Computed values

compound	space group	system	method	remark	result
MnCl2 bulk phase	R-3m	etch reaction MnCl2(s) + 2 H(Me2amd)(g) → Mn(Me2amd)2(g) + 2 HCl(g) (Me2amd = N,N'-dimethylacetamidinate)	ωB97M-V//r2SCAN+rVV10	only r2SCAN+rVV10 has a lab check's verdict	overall reaction energy per atom removed 3.51 eV
carbon (C)	Fd-3m	Al_C at a Lomer edge dislocation, Burgers vector 1/2⟨110⟩, line along ⟨110⟩, glide plane (001), core structure: 5/7 ring, one defect per 10.1 Å of line	r2SCAN	this method missed its lab check in Si; the crystal between the cell's cores is strongly sheared	binding energy to the dislocation (positive if they attract, Fermi level 0.05 eV above the valence band) 6.00 eV; binding energy to the dislocation (positive if they attract, Fermi level 3.5 eV above the valence band) 6.00 eV
NH3 adsorbed on Ru(0001) precovered with 1.3 cod per nm²	-	1.59 nm² cell, cod: 1,5-cyclooctadiene	rev-vdW-DF2	this method missed its lab check on clean surfaces	adsorption energy (negative if bound) -0.97 eV
an N dangling bond (backed by two Si) with added F near the interface of Si3N4 on the polar faces of GaN	-	2.5 Å into the amorphous Si3N4 from interface 2, the N face, (000-1), of GaN against Si3N4	HSE06	one site in one model; shallow levels aren't counted; a lower structure may be missing; the passivant doesn't stay bonded at the defect; the defect moves or rebonds away from this site	stable charge with the Fermi level at the VBM of GaN 2 e; stable charge with the Fermi level at the CBM of GaN 0.00 e
Zn on Hf's site near the interface of amorphous HfO2 on amorphous InGaZnO4	-	0.5 Å into the amorphous HfO2 from interface 2, at a site bonded to 8 O	TASK	one site in one model; a metastable level in HSE06; the glass itself may hold the carrier; the same calculation in HSE06 missed its lab check	transition level above valence band of amorphous InGaZnO4 (-1/-2) 0.74 eV
4H-carborundum	-	Sc at the Si position paired with vanadium at the Si position, 4H polytype, charge +1, spin 1/2, on the quasi-cubic site of Si and the quasi-cubic site of Si, about C1 symmetry, nucleus: C with 4 Si at 1.88 to 1.90 Å, 2.81 Å from the atom with the most spin, the higher in isotropic coupling's size of 2 such	HSE06	-	principal ¹³C hyperfine value (smallest in size) 7.08 MHz; principal ¹³C hyperfine value (middle in size) 7.22 MHz; principal ¹³C hyperfine value (largest in size) 32.2 MHz; core-polarization part of the isotropic ¹³C hyperfine coupling -9.04 MHz
cubic indium sesquioxide	-	Hf–O complex (Hf_{In}–O_{i}), charge 0, spin 1/2, on the In site with 6 O at a mean 2.19 Å, about C1 symmetry	DD-PBE0 on HSE06 geometries	this charge is never the stable one	net spin on all the Hf atoms -0.02 electrons; net spin on all the In atoms -0.01 electrons; net spin on all the O atoms 1.03 electrons
inward diffusion of F at the Cu(111) surface	-	the most weakly bound atom of an adsorbed layer of 5.9 F atoms/nm² (3 per cell), with the others left on the surface, from its most stable site on the surface to that up to 2.15 Å deep	r2SCAN+rVV10 on rescaled rev-vdW-DF2 geometries	not checked against measurements; a lower route may have been missed; the saddle leads to a state with another adatom moved	overall barrier (without zero-point energy) 2.54 eV
a-In–Ga–Zn–O with cation ratio In:Ga:Zn = 3:2:1	-	O atom (bonded to 3 In; to 4 In without the defect; 3.00 Å from the defect) at an O vacancy with one H 2.3 Å away (charge -1; as H on metal; the missing O was bonded to 2 In and 2 Ga; the metals nearest to the vacant site are In at 1.8 Å, Ga at 2.2 Å, In at 2.4 Å, Ga at 2.4 Å and In at 2.8 Å)	r2SCAN	not checked against measurements; a learned potential made the glass; metals trap two of the electrons, and in HSE06 such forms are almost never as stable as charge +1; without the cell's charged background, about 0.2 eV higher per unit of positive charge; with the core hole its sign may differ	initial-state O 1s binding-energy shift (relative to its element's mean in the defect-free film) 0.02 eV; initial-state O 1s binding-energy shift (relative to the same atom without the defect) 0.16 eV
CHC(C)O on Al/Ru-terminated RuAl(110)	-	-	r2SCAN+rVV10//rev-vdW-DF2	the same calculation in rev-vdW-DF2 missed its lab check; the slab's lower magnetic state isn't used	formation energy (against CH4(g), H2O(g) and H2(g)) 4.63 eV
h-boron nitride	P63/mmc	Be–Be complex (Be_{B}–Be_{B}), at the measured lattice, charge +1, spin 3/2, about C1 symmetry	r2SCAN on HSE06 geometries	-	net spin on all the B atoms -0.13 electrons; net spin on all the Be atoms 0.01 electrons; net spin on all the N atoms 3.12 electrons
the reaction IrCl(CO)3* → Ir(CO)3* + Cl* on Al/Ir-terminated IrAl(110) precovered with 3.9 C2H5 per nm²	-	1.02 nm² cell	harmonic transition-state theory on RPBE//rev-vdW-DF2	the saddle has no imaginary mode on a rigid slab; may be too fast, as any rise to the separated fragments isn't counted	log10 of the forward rate constant in s⁻¹ (200 °C) 10.0; log10 of the forward rate constant in s⁻¹ (300 °C) 10.5; log10 of the forward rate constant in s⁻¹ (400 °C) 10.8
beta-gallia	-	Hf–vacancy complex (Hf_{Ga}–V_{Ga}), on the Ga site with 4 O neighbours at a mean 1.84 Å and the Ga site with 4 O neighbours at a mean 1.84 Å, net spin 1 μB at charge -1 and 0 μB at charge -2, in a metastable form at charge -1	DD-r2SCAN + one-dimensional multiphonon theory with HSE06 coupling	it has rearranged away from the named sites; one charge is never the lowest (negative U); the host also self-traps holes; from an extrapolated curve; such values missed their lab check badly, and real capture can be far faster	direct multiphonon capture cross-section at 300 K (hole capture at charge -2) 1.7e-15 cm²
SiH3(NMe2) adsorbed on AlN(10-10), with one OH on each top Al and one H on each top N	-	coverage 1.08 per nm², intact	r2SCAN+rVV10	the surface is metastable, as it has a lower form	net Bader charge on the adsorbate 0.04 e; vacuum level shift on adsorption -0.32 eV
a-In–Ga–Zn–O with cation ratio In:Ga:Zn = 4:2:3	-	In atom (bonded to 6 O; 3.43 Å from the defect) at an O vacancy holding one H (charge -1; as H on metal; the missing O was bonded to 2 In and 1 Ga; nearest metals In at 1.8 Å, In at 1.8 Å, Ga at 2.1 Å, In at 3.1 Å and Ga at 3.2 Å)	r2SCAN	not checked against measurements; a learned potential made the glass; it may ionize in a larger cell; metals trap two of the electrons, and in HSE06 such forms are almost never as stable as charge +1; without the cell's charged background, about 0.2 eV higher per unit of positive charge; with the core hole its sign may differ	initial-state In 1s binding-energy shift (relative to its element's mean in the defect-free film) 0.01 eV; initial-state In 1s binding-energy shift (relative to the same atom without the defect) 0.04 eV
the reaction CHCHCHCCHCH* → CHCHCCHCCH* + H* on Rh(100)	-	-	harmonic transition-state theory on r2SCAN+rVV10//rev-vdW-DF2	the same calculation in rev-vdW-DF2 missed its lab check on barriers	log10 of the forward rate constant in s⁻¹ (200 °C) 8.4; log10 of the forward rate constant in s⁻¹ (300 °C) 9.2; log10 of the forward rate constant in s⁻¹ (400 °C) 9.8; log10 of the backward rate constant in s⁻¹ (300 °C, per site at unit coverages) 4.6
zirconium monocarbide (ZrC)	Fm-3m	F bound to the C vacancy, F next to 6 Zr	PBEsol on rescaled r2SCAN geometries	not checked against measurements	binding energy of interstitial F to the vacancy (positive if they attract, without zero-point energy) 3.90 eV; binding energy of interstitial F to the vacancy (positive if they attract, with zero-point energy from r2SCAN) 3.91 eV
β-Si3N4(0001) with surface densities of 6.0 nm⁻² for NH2 and 6.0 nm⁻² for NH	-	band of the symmetric N-H stretch of weakly hydrogen-bonded NH2 bonded to Si (2 modes per cell) at the reacting site after the step N-H* + Mo(NtBu)2(NMe2)2 → N-Mo(NtBu)2(NMe2)* + HNMe2, 1.5 nm² cell	r2SCAN+rVV10	the product may have lower forms	mean length of the stretching bonds 1.013 Å; Cartesian force constant between the bond's two atoms (along the bond) 41.1 eV/Å²; hydrogen-bond length from H to N 2.45 Å
clean m-ZrO2(-111)	-	Cl atom (bonded to Si; Cl-Si 2.04 Å; one of 2 alike) of intact adsorbed Si2Cl6, coverage 0.75 per nm²	HSE06 ΔSCF on r2SCAN+rVV10 geometries	not checked against measurements; at best metastable, as a reacted form is lower	core-level Cl 2p3/2 binding-energy shift (relative to Cl bonded to Si in gaseous Si2Cl6) -1.64 eV
bare rutile GeO2(110)	-	ordered monolayer of the alcohol C18H38O (R-OH → RO* + H*, R = octadecyl, H* on a surface anion), 4.2 molecules per nm², 3 per cell	optB88-vdW on rev-vdW-DF2 geometries	not checked against measurements; sensitive to the slab's thickness; protons moved, so the layer isn't quite the equation's product	reaction energy per molecule (from the uncoated surface and the gas, negative if favourable) -3.37 eV
amorphous InGaZnO4 with a low mass density of 4.75 g cm⁻³	-	O atom (bonded to 2 In and 1 Zn; 3.38 Å from the defect) at an O vacancy with one H 4.1 Å away (charge +1; as H on metal; the missing O was bonded to 2 Ga and 1 Zn; the metals nearest to the vacant site are Zn at 2.0 Å, Ga at 2.5 Å, Ga at 3.3 Å, In at 3.6 Å and In at 3.7 Å)	LAK on r2SCAN geometries	such values missed their lab check; a learned potential made the glass; includes a lasting rearrangement of the glass	quadrupole coupling C_Q of ¹⁷O 4.59 MHz
reaction Al(CH3CH(CH2)CH3)(hfac)* → Al(hfac)* + CH3CH(CH2)CH3* on Al/Cu-terminated η2-CuAl(001) (axes b < c < a)	-	hfac: hexafluoroacetylacetonate	optB88-vdW//rev-vdW-DF2	the same calculation in rev-vdW-DF2 missed its lab check	activation barrier from the adsorbed reactant 1.91 eV
(101) surface of α-cristobalite SiO2 with 4.9 Q³ silanols/nm²	-	band of the bend of OH bonded to Si (mixed with the Si-O stretch of OH bonded to Si; motion of the slab's own bonds; the higher in wavenumber of 2 such; one mode per cell) at the reacting site before the step O-SiMe3* + [AlMe2(OiPr)]2 → O-Al2Me3(OiPr)2* + SiMe4 (earlier: SiMe3(NMe2) binds at O-H and loses NMe2 as HNMe2), 1.6 nm² cell	r2SCAN+rVV10	-	share of the named motion in the band 44 %
LaCl3(10-10)	-	reaction La* + Cl* + H2O(g) → La(OH)* + HCl(g) at a top La atom (originally bonded to 8 Cl), 1.96 nm² cell	r2SCAN+rVV10	not checked against measurements	reaction energy of the ligand's uptake 0.35 eV
corundum (aluminium oxide)	-	C–C complex (C_{O}–C_{O}), charge 0, spin 1, about C1 symmetry, nucleus: O with 4 Al at 1.83 to 2.06 Å, 3.48 Å from the atom with the most spin	r2SCAN on HSE06 geometries	-	quadrupole coupling eQVzz/h of ¹⁷O 1.93 MHz; net spin on the atom (in its Voronoi cell) 0.025 electrons
Si-doped InAlP2 (P4̅m2), 6.25% Si_P, 1.4×10²¹ cm⁻³	-	ordered alloy, periodic array of neutral dopants, at the undoped r2SCAN lattice, no spin-orbit coupling	LAK on r2SCAN geometries	not checked against measurements	magnetic moment per dopant 0.87 μB; magnetic moment on Si 0.12 μB; magnetic moment on Si's neighbors 0.12 μB
diamond-cubic Ge	Fd-3m	Ru on Ge's site, at the measured lattice, charge -1, spin 1/2, about C3v symmetry, nucleus: Ge with 1 Ru at 2.37 Å and 3 Ge at 2.45 Å, 2.37 Å from the atom with the most spin	r2SCAN on HSE06 geometries	sensitive to the k-mesh	net spin on the atom (in its Voronoi cell) 0.084 electrons
dication [Fe(C3H4N2)2(OH)(H2O)3]²⁺ in water	-	octahedral, sextet, ligand bound by 2 ring N, protonated at ring N ×2; ligand, in any protonation state: pyrazole	ωB97M-V/SMD//B3LYP-D4 with no outer waters	-	HOMO energy -9.904 eV; LUMO energy (may be a diffuse state) -1.563 eV; continuum solvation energy -773.1 kJ/mol; dipole moment (about the center of mass) 8.88 D
amorphous hydrogenated silicon carbide (a-SiC:H) containing 42 at.% hydrogen (Si40C44H60 model)	-	reaction Si-C + CH3OH → Si-OCH3 + H-C of one molecule with one Si-C bond, at the bond with the lowest transition state found	PBE0-D3(BJ) on r2SCAN+rVV10 geometries	barely checked against measurements; the glass is a bond-switching model; probably about 0.2 eV too low, to judge by coupled cluster on molecules; the attacked bond doesn't fully break	activation barrier (from the molecule's lowest state beside the bond) 1.46 eV
amorphous In-Ga-Zn oxide (In:Ga:Zn = 5:1:3)	-	O atom (bonded to 2 In and 1 Ga at 1.87 to 2.11 Å), defect-free, quenched sample 5	r2SCAN with semicore states	such values missed their lab check; a learned potential made the glass	quadrupole coupling C_Q of ¹⁷O 5.71 MHz
a-Ga-Zn-O (cation ratio Ga:Zn = 2:1)	-	O vacancy holding one H (charge 0; as H on metal; the missing O was bonded to 3 Ga; nearest metals Ga at 1.7 Å, Ga at 2.0 Å, Ga at 2.0 Å, Zn at 3.5 Å and Ga at 3.5 Å)	r2SCAN	not checked against measurements; a learned potential made the glass; this form is never the stable one in HSE06	standard deviation of the whole ESR pattern from In, Ga and H hyperfine splittings 92.6 mT; standard deviation of the whole ESR pattern from In, Ga and H hyperfine splittings (without the nucleus that adds most) 30.9 mT; participation ratio of the spin (as a share of a cell of about 170 atoms) 0.044
uncovered (111) face of iridium	-	Cl atom (in Cl4W; bonded to W, and to Ir of the surface; one of 3 alike) of the adsorbed product of the step WCl5 → WCl4* + Cl*, coverage 0.98 per nm²	r2SCAN ΔSCF on r2SCAN+rVV10 geometries	its lab check passed, but had no case like this; the product may have lower forms	core-level Cl 2p3/2 binding energy (from the Fermi level, calibrated to one measured line) 198.55 eV